First-principles data

r2SCAN ΔSCF predicts that a Ga atom (with a share of the trapped electrons; neighbours O at 1.94, 1.95 and 1.95 Å; nearest metal Zn at 2.35 Å; 2.52 Å from the defect) at interstitial H (charge -1; as a hydroxyl; nearest metals Ga at 2.5 Å, Zn at 2.6 Å, Zn at 2.7 Å, Ga at 2.7 Å and Ga at 3.6 Å) in amorphous Ga-Zn oxide (Ga:Zn = 1:1) (remark: not checked against measurements; a learned potential made the glass; metals trap two of the electrons; includes a lasting rearrangement of the glass; without the cell's charged background, about 0.2 eV higher per unit of positive charge) has a ΔBE(Ga 2p) relative to the Ga mean in the defect-free film of -0.13 eV. r2SCAN ΔSCF predicts that Li on Ga's site next to P on N's site in wurtzite GaN (P63mc) (charge -2, atom: Ga with 3 N at 1.96 Å and 1 P at 2.19 Å, 2.2 Å from the defect) (remark: such values missed their lab check, which had only other elements) has a ΔE<sub>B</sub>(Ga 2p) relative to the perfect crystal of -1.02 eV, a Ga 2p initial-state CLS vs. defect-free bulk of -0.78 eV and a screening contribution to the Ga 2p binding-energy shift with respect to the pristine crystal of -0.24 eV. r2SCAN ΔSCF on HSE06 geometries gives a Ga atom (bonded to 3 O at 1.78 to 1.89 Å and 1 N at 1.96 Å; bonded to the added N; 4.2 Å into the amorphous InGaZnO4 from the interface) at an O vacancy with added N (charge +4; spin moment 1 μB; 3.4 Å into the amorphous InGaZnO4 from the interface) in a stack of all-amorphous Al<sub>2</sub>O<sub>3</sub>-on-InGaZnO<sub>4</sub> stack (remark: atoms' shifts narrowly missed their lab check; one small model of the interface; the mean of any spin-split line; includes a wider rearrangement of the stack; an unsure alignment; atoms move off their sites; the defect has rebonded away from its first site) a Ga 2p BE shift (reference: mean peak position inside the amorphous InGaZnO<sub>4</sub>, defect absent) of 0.77 eV. r2SCAN ΔSCF on HSE06 geometries gives a Ga atom (bonded to 4 N at 1.86 to 1.98 Å; 1.9 Å from the defect's centre; 1.7 Å into the GaN from the interface at the N face (000-1) of GaN) at an N dangling bond (backed by three Ga) (charge -1; 1.1 Å into the GaN from the interface at the N face (000-1) of GaN) in a stack of Al<sub>2</sub>SiO<sub>5</sub>/GaN(0001) (remark: atoms' shifts narrowly missed their lab check; one small model of the interface) a Ga 2p core-level shift relative to the mean binding energy inside defect-free GaN of -0.77 eV. HSE06 ΔSCF on r2SCAN geometries predicts that a pair made of C incorporated on the As sublattice and Se incorporated on the As sublattice in ZB AsGa (charge 0, atom: Ga with 1 C at 2.02 Å, 2 As at 2.49 Å and 1 Se at 2.69 Å, 2.0 Å from the defect) (remark: such values missed their lab check, which had only other elements; one k-point can split like atoms by about 0.3 eV) has a ΔE<sub>B</sub>(Ga 2p) relative to the perfect crystal of 0.26 eV. r2SCAN ΔSCF predicts that a pair made of Ga incorporated on the Al sublattice and Zr incorporated on the Al sublattice in 2H-AlN (charge +1, atom: Ga with 4 N at 1.93 to 1.97 Å, part of the defect) (remark: such values missed their lab check, which had only other elements) has a Ga 2p binding energy minus that of gallium substituting for aluminum in charge state 0 of 0.55 eV, an initial-state term of ΔE<sub>B</sub>(Ga 2p) (reference: Ga on the Al site, defect charge 0) of 0.59 eV and a final-state contribution to the Ga 2p core-level shift relative to Ga on the Al site in charge state 0 of -0.04 eV. LAK ΔSCF on r2SCAN geometries gives a Ga atom (with a share of the trapped electrons; neighbours O at 1.88, 1.94, 1.98 and 2.15 Å; nearest metal In at 2.59 Å; 2.0 Å from the defect) at an O vacancy holding one H (charge -1; as H on metal; the missing O was bonded to 1 In, 1 Ga and 2 Zn; nearest metals Zn at 1.9 Å, Zn at 2.0 Å, Ga at 2.0 Å, In at 2.2 Å and Zn at 2.8 Å) in a-In–Ga–Zn–O with cation ratio In:Ga:Zn = 1:3:6 (remark: not checked against measurements; a learned potential made the glass; it may ionize in a larger cell; metals trap two of the electrons, and in HSE06 such forms are almost never as stable as charge +1; without the cell's charged background, about 0.2 eV higher per unit of positive charge) a ΔBE(Ga 2p) relative to the Ga mean in the defect-free film of -0.82 eV. HSE06 ΔSCF on r2SCAN geometries gives a Ga atom (with a share of the trapped electrons; neighbours O at 1.88, 1.99, 2.03 and 2.08 Å; nearest metal In at 2.74 Å; 1.72 Å from the defect) at an O vacancy (charge 0; the missing O was bonded to 1 In and 2 Ga; nearest metals In at 1.6 Å, Ga at 1.7 Å, Ga at 2.4 Å, Ga at 3.2 Å and Ga at 3.7 Å) in amorphous InGaO_x (In/Ga = 1/2) (remark: not checked against measurements; a learned potential made the glass) a ΔBE(Ga 2p) relative to the Ga mean in the defect-free film of -0.20 eV. LAK ΔSCF on r2SCAN geometries gives a Ga atom (neighbours O at 1.83, 1.84 and 1.85 Å; H at 1.52 Å; nearest metal Ga at 2.97 Å; 1.52 Å from the defect) at an O vacancy with one H 3.1 Å away (charge -1; as H on metal; the missing O was bonded to 1 In, 2 Ga and 1 Zn; the metals nearest to the vacant site are Zn at 1.6 Å, In at 2.0 Å, Ga at 2.3 Å, In at 3.2 Å and Ga at 3.4 Å) in reduced-density amorphous InGaZnO<sub>4</sub> (ρ = 5.24 g cm⁻³) (remark: not checked against measurements; a learned potential made the glass; it may ionize in a larger cell; metals trap two of the electrons, and in HSE06 such forms are almost never as stable as charge +1; without the cell's charged background, about 0.2 eV higher per unit of positive charge) a ΔBE(Ga 2p) relative to the Ga mean in the defect-free film of -0.51 eV. LAK ΔSCF on r2SCAN geometries predicts that a Ga atom (with a share of the trapped electrons; neighbours O at 1.79, 1.99 and 2.15 Å; nearest metal In at 2.63 Å; 1.9 Å from the defect) at an O vacancy holding one H (charge -1; as H on metal; the missing O was bonded to 1 In and 2 Ga; nearest metals In at 1.7 Å, Ga at 1.9 Å, Ga at 1.9 Å, Ga at 3.2 Å and Ga at 3.6 Å) in a-In–Ga–Zn–O with cation ratio In:Ga:Zn = 1:4:1 (remark: not checked against measurements; a learned potential made the glass; metals trap two of the electrons, and in HSE06 such forms are almost never as stable as charge +1; without the cell's charged background, about 0.2 eV higher per unit of positive charge) has a ΔBE(Ga 2p) relative to the Ga mean in the defect-free film of -0.60 eV. HSE06 ΔSCF predicts that a Ga atom (bonded to 1 O at 1.81 Å and 3 As at 2.55 to 2.65 Å; bonded to the added O; 2.0 Å into the In0.5Ga0.5As from the interface) at an As dangling bond (backed by one Al, one Ga and one In) with O in place of the As (charge 0; 0.7 Å into the In0.5Ga0.5As from the interface) in a stack of Al<sub>2</sub>O<sub>3</sub> on In<sub>0.5</sub>Ga<sub>0.5</sub>As(001) with As termination (remark: atoms' shifts narrowly missed their lab check; one small model of the interface; the alloy is an ordered stand-in) has a Ga 2p CLS vs. the same atom with the defect absent of -0.05 eV. r2SCAN ΔSCF predicts that a pair made of Ga incorporated on the Zr sublattice and Ge incorporated on the Zr sublattice in m-O<sub>2</sub>Zr (charge -1, atom: Ga with 5 O at 1.92 to 2.07 Å, part of the defect) (remark: such values missed their lab check, which had only other elements) has a Ga 2p binding energy minus that of gallium substituting for zirconium in charge state -1 of 0.01 eV, an initial-state term of ΔE<sub>B</sub>(Ga 2p) (reference: Ga on the Zr site, defect charge -1) of 0.02 eV and a final-state contribution to the Ga 2p core-level shift relative to Ga on the Zr site in charge state -1 of -0.01 eV. HSE06 ΔSCF predicts that a Ga atom (bonded to 4 O at 1.80 to 1.94 Å; 3.7 Å from the defect's centre; 1.1 Å into the amorphous In3GaZn2O8 from the interface) at an O vacancy with added 2 H (charge +4; 0.3 Å into the amorphous In3GaZn2O8 from the interface) in a stack of all-amorphous HfO<sub>2</sub>-on-In<sub>3</sub>GaZn<sub>2</sub>O<sub>8</sub> stack (remark: atoms' shifts narrowly missed their lab check; one small model of the interface; includes a wider rearrangement of the stack; the passivant doesn't stay bonded at the defect) has a Ga 2p BE shift (reference: mean peak position inside the amorphous In<sub>3</sub>GaZn<sub>2</sub>O<sub>8</sub>, defect absent) of 0.87 eV. LAK ΔSCF on r2SCAN geometries gives a Ga atom (neighbours O at 1.82, 1.83, 1.86 and 1.88 Å; nearest metal Ga at 2.78 Å) in amorphous InGaO_x (In/Ga = 1/1) (quenched sample no. 7, free of defects) (remark: not checked against measurements; a learned potential made the glass) a ΔBE(Ga 2p) relative to the Ga mean in the defect-free film of -0.06 eV. r2SCAN ΔSCF gives a Ga atom (with a share of the trapped electrons; neighbours O at 1.87, 1.92 and 1.98 Å; nearest metal Ga at 2.45 Å; 1.82 Å from the defect) at an O vacancy holding one H (charge -1; as H on metal; the missing O was bonded to 3 Ga; nearest metals Ga at 1.7 Å, Ga at 1.8 Å, Ga at 2.2 Å, Zn at 2.9 Å and Ga at 3.1 Å) in amorphous GaZnO_x (Ga/Zn = 2/1) (remark: not checked against measurements; a learned potential made the glass; metals trap two of the electrons; without the cell's charged background, about 0.2 eV higher per unit of positive charge) a ΔBE(Ga 2p) relative to the Ga mean in the defect-free film of -0.19 eV. PBEsol ΔSCF on HSE06 geometries predicts that a Ga atom (bonded to 3 N at 1.93 to 2.00 Å and 1 O at 2.10 Å; 0.0 Å from the defect's centre; 0.7 Å into the Al0.25Ga0.75N from the interface at the metal face (0001) of Al0.25Ga0.75N) at a Ga dangling bond (backed by three N) (charge +1; 0.7 Å into the Al0.25Ga0.75N from the interface at the metal face (0001) of Al0.25Ga0.75N) in a stack of SiO<sub>2</sub>/Al<sub>0.25</sub>Ga<sub>0.75</sub>N (polar faces) (remark: atoms' shifts narrowly missed their lab check; one small model of the interface) has a Ga 2p core-level shift relative to the mean binding energy inside defect-free Al<sub>0.25</sub>Ga<sub>0.75</sub>N of 1.15 eV, an initial-state part of ΔE<sub>B</sub>(Ga 2p) w.r.t. the mean E<sub>B</sub> of interior sites in Al<sub>0.25</sub>Ga<sub>0.75</sub>N with the defect absent of 0.95 eV and a final-state contribution to the Ga 2p binding-energy shift relative to the mean line inside defect-free Al<sub>0.25</sub>Ga<sub>0.75</sub>N of 0.20 eV. r2SCAN ΔSCF gives a Ga atom (with a share of the trapped electrons; neighbours O at 1.84, 1.87 and 1.87 Å; nearest metal In at 2.60 Å; 3.5 Å from the defect) at an O vacancy holding one H (charge -1; as H on metal; the missing O was bonded to 4 In; nearest metals In at 2.2 Å, In at 2.3 Å, In at 2.5 Å, In at 2.6 Å and Ga at 3.5 Å) in amorphous In-Ga-Zn oxide (In:Ga:Zn = 3:1:1) (remark: not checked against measurements; a learned potential made the glass; it may ionize in a larger cell; metals trap two of the electrons, and in HSE06 such forms are almost never as stable as charge +1; without the cell's charged background, about 0.2 eV higher per unit of positive charge) a ΔBE(Ga 2p) relative to the Ga mean in the defect-free film of -0.37 eV. r2SCAN ΔSCF predicts that the nearest metal to an H on metal at an O vacancy holding one H (charge -1; with two electrons trapped on metals) in amorphous In-Ga-Zn oxide (In:Ga:Zn = 1:1:4) (remark: not checked against measurements; a learned potential made the glass; without the cell's charged background, about 0.2 eV higher per unit of positive charge; most sites may ionize in a larger cell; some sites include a lasting rearrangement of the glass; most sites are probably less stable than at charge +1) has a Ga 2p core-level shift (CLS) averaged over 5 Ga sites and referenced to the mean Ga binding energy in the defect-free film of 0.05 eV, a lowest Ga 2p binding energy shift among 5 Ga sites with respect to the Ga average in the defect-free film of -0.24 eV, a ΔBE(Ga 2p) relative to the Ga mean in the defect-free film (max of 5 Ga sites) of 0.25 eV, a Zn 2p core-level shift (CLS) averaged over 16 Zn sites and referenced to the mean Zn binding energy in the defect-free film of 0.18 eV, a lowest Zn 2p binding energy shift among 16 Zn sites with respect to the Zn average in the defect-free film of -0.47 eV and a ΔBE(Zn 2p) relative to the Zn mean in the defect-free film (max of 16 Zn sites) of 0.61 eV. r2SCAN ΔSCF on HSE06 geometries predicts that a Ga atom (bonded to 1 F at 1.76 Å and 3 N at 1.91 to 1.94 Å; bonded to the added F; 0.9 Å into the GaN from the interface at the Ga face (0001) of GaN) at a Ga dangling bond (backed by three N) with added F (charge 0; at the interface at the Ga face (0001) of GaN) in a stack of SiO2 on the polar faces of GaN (remark: atoms' shifts narrowly missed their lab check; one small model of the interface) has a Ga 2p core-level shift relative to the mean binding energy inside defect-free GaN of -0.27 eV. r2SCAN ΔSCF predicts that a Ga atom (with a share of the trapped electrons; neighbours O at 1.87, 1.88 and 1.91 Å; nearest metal Ga at 2.50 Å; 1.5 Å from the defect) at an O vacancy (charge 0; the missing O was bonded to 3 Ga; nearest metals Ga at 1.5 Å, Ga at 1.6 Å, Ga at 2.1 Å, Ga at 3.2 Å and Ga at 3.4 Å) in amorphous Ga<sub>2</sub>O<sub>3</sub> (remark: not checked against measurements; a learned potential made the glass) has a ΔBE(Ga 2p) relative to the Ga mean in the defect-free film of -0.55 eV. PBEsol ΔSCF on HSE06 geometries gives a Ga atom (bonded to 3 N at 2.01 to 2.03 Å; 1.8 Å from the defect's centre; 5.8 Å into the Al0.25Ga0.75N from the interface at the metal face (0001) of Al0.25Ga0.75N) at an N vacancy (charge 0; spin moment 1 μB; 5.8 Å into the Al0.25Ga0.75N from the interface at the N face (000-1) of Al0.25Ga0.75N) in a stack of Si<sub>3</sub>N<sub>4</sub>/Al<sub>0.25</sub>Ga<sub>0.75</sub>N (polar faces) (remark: atoms' shifts narrowly missed their lab check; one small model of the interface; the mean of any spin-split line) a Ga 2p CLS vs. the same atom with the defect absent of -0.67 eV. HSE06 ΔSCF on r2SCAN geometries gives a Ga atom (neighbours O at 1.84, 1.89, 1.89, 1.93 and 2.23 Å; nearest metal Ga at 2.86 Å; 3.77 Å from the defect) at an O vacancy (charge +2; the missing O was bonded to 3 Ga; nearest metals Ga at 2.1 Å, Ga at 2.6 Å, Ga at 2.7 Å, Ga at 2.9 Å and Ga at 3.8 Å) in amorphous GaZnO_x (Ga/Zn = 5/1) (remark: not checked against measurements; a learned potential made the glass; includes a lasting rearrangement of the glass; without the cell's charged background, about 0.2 eV higher per unit of positive charge) a ΔBE(Ga 2p) relative to the Ga mean in the defect-free film of 0.09 eV. HSE06 ΔSCF predicts that a Ga atom (bonded to 4 O at 1.76 to 1.89 Å; 2.8 Å from the defect's centre; 2.0 Å into the amorphous InGa3Zn2O8 from the interface) at an O vacancy with added F (charge +1; 1.1 Å into the amorphous InGa3Zn2O8 from the interface) in a stack of amorphous HfO2 on amorphous InGa3Zn2O8 (remark: atoms' shifts narrowly missed their lab check; one small model of the interface; includes a wider rearrangement of the stack) has a Ga 2p CLS vs. the same atom with the defect absent of 0.27 eV. HSE06 ΔSCF predicts that a Ga atom (bonded to 1 H at 1.77 Å, 3 N at 1.98 to 2.09 Å and 1 O at 2.04 Å; bonded to the added H; 0.7 Å into the GaN from the interface at the Ga face (0001) of GaN) at interstitial H (charge -1; 0.1 Å into the amorphous Al2O3 from the interface at the Ga face (0001) of GaN) in a stack of Al2O3 on GaN(0001) (remark: atoms' shifts narrowly missed their lab check; one small model of the interface; the glass has partly ordered) has a Ga 2p CLS vs. the same atom with the defect absent of -0.83 eV.